## gas-phase reaction HfI4 + Si(NH2)(OSiH3)3 → Hf(NHSi(OSiH3)3)I3 + HI, second reactant: a molecular model of an amino group on oxide; surface modeled: silicon oxynitride
ωB97X-D3(BJ) results
Hf–I bond distance (reacting bond, first reactant): 2.64 angstrom
Hf-I Mayer BO (reacting bond, reactant 1): 1.26
Hirshfeld charge q_Hf in reactant 1: 0.39 e
R_H–N (reacting bond in reactant 2): 1.01 angstrom
MBO(H–N) for the reacting bond in the second reactant: 0.93

## gaseous HfI2
PBE0-D3(BJ) results
Hf-I bond distance, center to ligand: 2.672 angstrom
IAO charge on the central Hf: 0.58 e
Bader charge of the central Hf atom: 1.21 e

## transition state for the gas-phase abstraction reaction HfI4 + SiH3 → HfI3 + SiH3I, doublet-state reaction
ωB97X-D3(BJ) results
interatomic distance R(Hf-I) of the cleaving bond: 3.15 angstrom
Hf–I Mayer BO (bond being broken): 0.39
interatomic distance R(Si-I) of the incipient bond: 2.47 angstrom
Mayer bond order between the bond-forming Si and I atoms: 0.97

## gas-phase reaction HfI4 + cyclo[NHSiH2NHSiH2] → Hf(NHSiH2NHSiH2I)I3, second reactant: a molecular model of a silazane ring of two Si; surface modeled: silicon nitride
ωB97X-D3(BJ) results
remark: the new group bends back onto the metal, which a surface may not allow
hafnium–iodine distance across the broken bond in the product: 5.75 angstrom
residual Hf···I Mayer bond order in the product after cleavage of that bond: 0.00
Hf-N distance in the product (new bond): 2.03 angstrom
BO_Mayer(Hf–N) of the new bond in the product: 1.10
Si-I distance in the product (new bond): 2.43 angstrom
BO_Mayer(Si–I) of the new bond in the product: 1.13

## an intermediate of the gas-phase ligand exchange HfI4 + AlH3 → HfHI3 + AlH2I, singlet, with both the old and the new bonds
ωB97X-D3(BJ) results
Hf-I bond length (bond that breaks during the reaction): 2.99 angstrom
MBO of the Hf–I bond that breaks in the reaction: 0.46
Al-H bond length (bond that breaks during the reaction): 1.66 angstrom
MBO of the Al–H bond that breaks in the reaction: 0.57
d(Hf–H) for the bond formed by the reaction: 2.07 angstrom
bond order (Mayer) of the Hf–H bond formed on going from reactants to products: 0.36

## the transition state of the gas-phase reaction HfI4 + Si(OOH)(OSiH3)3 → Hf(OOSi(OSiH3)3)I3 + HI, singlet path; second reactant: a molecular model of a hydroperoxide; surface modeled: silica
ωB97X-D3(BJ) results
remark: another of the model's groups binds in the highest saddle, which may lie too low
interatomic distance R(Hf-I) of the cleaving bond: 3.06 angstrom
Hf–I Mayer BO (bond being broken): 0.44
interatomic distance R(H-O) of the cleaving bond: 1.50 angstrom
H–O Mayer BO (bond being broken): 0.19
interatomic distance R(Hf-O) of the incipient bond: 2.14 angstrom
Mayer bond order between the bond-forming Hf and O atoms: 0.56

## reactant-side complex on the gas-phase pathway from HfI4 + Si(NH2)4 to Hf(NHSi(NH2)3)I3 + HI, singlet; second reactant: a molecular model of an amino group; surface modeled: silicon nitride
ωB97X-D3(BJ) results
Hf-I bond length (bond that breaks during the reaction): 2.78 angstrom
MBO of the Hf–I bond that breaks in the reaction: 0.99
H-N bond length (bond that breaks during the reaction): 1.01 angstrom
MBO of the H–N bond that breaks in the reaction: 0.91
d(Hf–N) for the bond formed by the reaction: 2.36 angstrom
bond order (Mayer) of the Hf–N bond formed on going from reactants to products: 0.46

## gas-phase formation of HfClI3 and AlCl2I from HfI4 and AlCl3 via ligand exchange
ωB97X-D3(BJ) results
Hf–I bond distance (reacting bond, first reactant): 2.64 angstrom
Hf-I Mayer BO (reacting bond, reactant 1): 1.26
Hirshfeld charge q_Hf in reactant 1: 0.39 e
R_Al–Cl (reacting bond in reactant 2): 2.07 angstrom
MBO(Al–Cl) for the reacting bond in the second reactant: 1.27
Hirshfeld charge on Al in the second reactant: 0.54 e

## the transition state of the gas-phase reaction HfI4 + B(OH)(OSiH3)2 → Hf(OB(OSiH3)2)I3 + HI, singlet path; second reactant: a molecular model of boron's hydroxyl; surface modeled: silica
ωB97X-D3(BJ) results
remark: another of the model's groups binds in the highest saddle, which may lie too low
interatomic distance R(Hf-I) of the cleaving bond: 3.04 angstrom
Hf–I Mayer BO (bond being broken): 0.52
interatomic distance R(H-O) of the cleaving bond: 1.46 angstrom
H–O Mayer BO (bond being broken): 0.18
interatomic distance R(Hf-O) of the incipient bond: 2.14 angstrom
Mayer bond order between the bond-forming Hf and O atoms: 0.66

## gas-phase reaction HfI4 + Si(OCH3)(OSiH3)3 → Hf(CH3O)I3 + SiI(OSiH3)3, second reactant: a molecular model of a methoxy group; surface modeled: silica
ωB97X-D3(BJ) results
Hf–I bond distance (reacting bond, first reactant): 2.64 angstrom
Hf-I Mayer BO (reacting bond, reactant 1): 1.26
Hirshfeld charge q_Hf in reactant 1: 0.39 e
R_Si–O (reacting bond in reactant 2): 1.62 angstrom
MBO(Si–O) for the reacting bond in the second reactant: 1.24
Hirshfeld charge of the reacting Si atom in the second reactant: 0.6 e

## precursor complex for gas-phase conversion of HfI4 and SiF(OSiH3)3 into HfFI3 and SiI(OSiH3)3, singlet; second reactant: a molecular model of a fluoride; surface modeled: silica
ωB97X-D3(BJ) results
Hf-I bond length (bond that breaks during the reaction): 2.73 angstrom
MBO of the Hf–I bond that breaks in the reaction: 1.09
Si-F bond length (bond that breaks during the reaction): 1.62 angstrom
MBO of the Si–F bond that breaks in the reaction: 1.00
d(Hf–F) for the bond formed by the reaction: 2.48 angstrom
bond order (Mayer) of the Hf–F bond formed on going from reactants to products: 0.16

## TS structure for the gas-phase reaction between HfI4 and Si(NH2)4 forming Hf(NHSi(NH2)3)I3 with loss of HI, singlet path; second reactant: a molecular model of an amino group; surface modeled: silicon nitride
ωB97X-D3(BJ) results
remark: another of the model's groups binds in the highest saddle, which may lie too low
interatomic distance R(Hf-I) of the cleaving bond: 3.21 angstrom
Hf–I Mayer BO (bond being broken): 0.38
interatomic distance R(H-N) of the cleaving bond: 1.95 angstrom
H–N Mayer BO (bond being broken): 0.05
interatomic distance R(Hf-N) of the incipient bond: 2.11 angstrom
Mayer bond order between the bond-forming Hf and N atoms: 0.89

## intermediate of the gas-phase reaction HfI4 + HOSiH2OSiH2OH → Hf(OSiH2OSiH2OH)I3 + HI, singlet, whose only reacting bonds are the old Hf-I and the old H-O and the new Hf-O and the new H-O; path: proton relay through the neighboring OH; second reactant: a molecular model of a pair of neighbouring silanols; surface modeled: silica
ωB97X-D3(BJ) results
Hf-I bond length (bond that breaks during the reaction): 2.90 angstrom
MBO of the Hf–I bond that breaks in the reaction: 0.67
H-O distance (shorter bond that the reaction breaks): 1.05 Å
H-O Mayer bond order (shorter bond that the reaction breaks): 0.71
H-O distance (longer bond that the reaction breaks): 3.98 Å
H-O Mayer bond order (longer bond that the reaction breaks): 0.00

## the transition state of the gas-phase abstraction HfI4 + H → HfI3 + HI, doublet path
ωB97X-D3(BJ) results
interatomic distance R(Hf-I) of the cleaving bond: 4.24 angstrom
Hf–I Mayer BO (bond being broken): 0.09
interatomic distance R(H-I) of the incipient bond: 1.63 angstrom
Mayer bond order between the bond-forming H and I atoms: 0.87